Simulation summary

Task: estimate the DFT (PBE) result for NaLiCl2 (P4/mmm, No. 123) (remark: doubtful: it includes the strain energy of another functional's geometry).
Answer: ΔH_mix relative to NaCl (Fm-3m) and LiCl (Fm-3m) 36.00 meV atom⁻¹